First-principles data

At the r2SCAN+rVV10 level, CaTiO3 in the perovskite structure with 4 Nd and 4 Al substituting for Ca and Ti, respectively, per 8 f.u. (SG P1, 1 SQS cell, unstressed) (remark: not checked against measurements) shows a mean bond distance around Al of 1.907 Å, a minimum Al bond distance d_min of 1.875 Å, an effective co-ordination number of aluminum of 6, a max. Al displacement from ideal site of 0.04 Å and a max. O displacement from ideal site of 0.52 Å.